DFT results

Crystal; Case; Method; Remark; Result
electron-impact dissociative attachment of Si₂HCl₅ gas forming Si(SiCl₃)Cl₂ and H⁻; parent molecule: pentachlorodisilane; ωB97M-V//ωB97X-D3(BJ); not checked against measurements; reaction threshold energy from thermochemistry at 0 K 2.98 eV
Si–Sn bond oxidation in SiH₃-SnH₃ (SiGeSn model cluster) by aqueous HO₂⁻; 3 further explicit waters, etchant at 1 mol/L, multistep oxidation; ωB97M-V/SMD//B3LYP-D4; this method missed its lab check; "gas-phase electronic energy term in the Gibbs free energy barrier ΔG‡ at 25 °C -76.1 kJ/mol; continuum solvation component of the Gibbs free energy barrier at 25 °C 69.2 kJ/mol; zero-point component ΔE_ZPE of the Gibbs activation energy at 25 °C 3.7 kJ/mol; thermal enthalpy term ΔH‡_therm of the Gibbs energy of activation at 25 °C 2.0 kJ/mol; entropy term (-TΔS) of the free energy barrier at 25 °C 43.3 kJ/mol"
substrate-free HfO₂ film 4 cation layers thick, cut parallel to the (100) plane of the non-polar Pbcn crystal; indexed on a 4.9 × 5.7 × 5.2 Å cell, bare; r²SCAN+rVV10; not checked against measurements; "surface energy per unit area (mean of both faces) 2.3 J m⁻²; energy with respect to the bulk monoclinic (P21/c) phase 1205.6 meV per cation; energy of the parent bulk crystal relative to the bulk monoclinic (P21/c) phase 120.4 meV per cation; absolute vacuum-level difference between the two surfaces 0.00 eV"
alpha-quartz silica; carbon replacing silicon neighboring tin replacing silicon, charge +1, spin 1/2, about C1 symmetry, nucleus: Si with 4 O at 1.61 to 1.62 Å, 3.44 Å from the atom with the most spin; DD-PBE0 on HSE06 geometries; the isotropic part lacks core polarization; "²⁹Si isotropic hyperfine coupling constant 1.60 MHz; anisotropic part b of the silicon-29 hyperfine interaction (where A∥ = a + 2b) -0.46 MHz"
Cu₂O(100) with 5.6 bridging OH/nm² (model of native copper oxide); "tetrakis(dimethylamido)hafnium adsorbed on a full inhibitor layer of butylphosphonic acid (bound by BuPO3H2 + OH* → PC4H10O3* + H2O; 5.6 per nm²), less one molecule per cell,, 1.43 nm² cell"; transition-state theory on r²SCAN+rVV10; "not checked against measurements; the reference layer relaxed to a lower form; with estimated vibrations"; log10 of the first-order rate constant for molecular desorption in s⁻¹ at 150 °C 11.8
amorphous phase of In-Ga-Zn-O with 1:3:2 cation stoichiometry; "H atom (neighbours Zn at 1.63 Å (which has 3 O), Ga at 1.80 Å (4 O); nearest O at 2.51 and 2.52 Å) at interstitial H (charge -1; as H on metal; nearest metals Zn at 1.6 Å, Ga at 1.8 Å, Zn at 2.8 Å, Zn at 2.9 Å and Ga at 2.9 Å)"; HSE06 on r²SCAN geometries; "such values missed their lab check, which had only other elements; a learned potential made the glass; usually not the lowest form at this charge"; "²H quadrupolar coupling constant (C_Q) 0.069 MHz; EFG tensor asymmetry 0.32"
the reaction 16/3 CuAl2(s) + [CuCl]4(g) → 28/3 CuAl(s) + 2/3 [AlCl3]2(g); -; RPBE//rev-vdW-DF2; this method missed its lab check, putting depositions too far uphill; "ΔE_elec of reaction -5.63 eV; Gibbs reaction energy at 200 °C, all gases at 1 bar each -4.99 eV; Gibbs reaction energy at 300 °C, all gases at 1 bar each -4.85 eV; Gibbs reaction energy at 400 °C, all gases at 1 bar each -4.72 eV"
Sr-doped wurtzite ZnO with Sr on 16.7% of cation sites; stress-free, one quasi-random Zn40Sr8O48 cell; HSE06; this method missed its lab check; calculated bandgap (counting any defect levels) 2.8 eV
double-layer MoSSe with AbA BcB stacking order and Se-terminated outer surfaces (planes Se, Mo, S, S, Mo, Se); sites lettered from the bottom, anions in capitals; LDA; not checked against measurements; "energy of the valence band top measured from the vacuum level above -4.780 eV; conduction-band minimum (CBM) measured from the upper-surface vacuum level -4.009 eV"
(1,5-cyclooctadiene)dimethylplatinum adsorbed on bare Cu(111); coverage 1.14 per nm², intact; r²SCAN+rVV10; this method missed its lab check; adsorption energy (negative if bound) -1.12 eV
an O vacancy in amorphous InGaZnO4 (cooled at 270 K/ps); 168-atom sample no. 7, Fermi level at the conduction band minimum, against ½O2; r2SCAN; "a learned potential made the glass; not checked against measurements; corrected for the glass's own relaxation"; formation energy E^f[X^q] of the lowest-energy site, q = +2 1.82 eV
Al(CH₃)₂I/Al₃Ta(110) (Al-terminated); -; rev-vdW-DF2; "this method missed its lab check on binding energies; some starts fell apart, so it may be short-lived"; "ΔG of adsorption at 200 °C and a pressure of 10 Pa, harmonic adsorbate model -0.20 eV; ΔG of adsorption at 300 °C and a pressure of 10 Pa, harmonic adsorbate model 0.08 eV; ΔG of adsorption at 400 °C and a pressure of 10 Pa, harmonic adsorbate model 0.36 eV"
gas-phase dissociative ionization e⁻ + Te(OMe)2 → Te(OMe) + OCH3⁺ (rearranged) + 2 e⁻; -; B2GP-PLYP-D3(BJ)//ωB97X-D3(BJ); not checked against measurements; reaction threshold energy from thermochemistry at 0 K 9.53 eV
bare silicon (001) surface with a 2×1 reconstruction; "band of the rock of SiH2 bonded to C and Si (mixed with the motion of the slab's own bonds; one mode per cell) at the reacting site after the step SiH3CH3(g) → SiH2CH3* + H* (at the two atoms of one dimer (bare Si and bare Si)), 2.4 nm² cell"; rev-vdW-DF2; "not checked against measurements; the product may have lower forms"; surface-normal component of the infrared intensity per cell 0.6 km/mol
H interstitial defect in amorphous Ga₂O₃; 180-atom sample no. 7; r²SCAN + transition-state theory; "a learned potential made the glass; the activation energy is too high, to judge by measurements"; "Arrhenius activation energy of the defect diffusivity (q = +1, 100–400 °C) 1.10 eV; log₁₀(D₀ / cm² s⁻¹) for charge state +1, 100–400 °C -2.2"
rutile TiO2 with 1 Sc for Ti and 1 Ta for Ti in 16 formula units; lowest arrangement found, stress-free, space group Fmm2, the ideal rutile cell's axes a ≤ b, single domain at 0 K and fixed strain; LDA; "the same calculation in r2SCAN+rVV10 missed its lab check; functionals disagree on how polar it is; undoped rutile TiO2 comes out much too soft"; "ΔD/(ε_0 ΔE) along b between E = ±1 MV/cm 189; b-axis polarisation at 1 MV/cm relative to zero field 16.62 μC/cm²; b-axis energy storage density (ESD) at 1 MV/cm 6.60 J/cm³"